[HSE06@PBE] GaIn3O6 (R3, #146): calculated E_gap = 2.92 eV
[optB86b-vdW] La3Si2 (P4/mbm, #127), at 2 GPa: calculated E_gap = 0.00 eV
[vdW-DF2] Co7PtPd6 (P4/mmm), at 8 GPa: calculated E_gap = 0.00 eV
[DFT (LDA)] AlTlF4 (I4/mcm, #140): calculated E_gap = 4.09 eV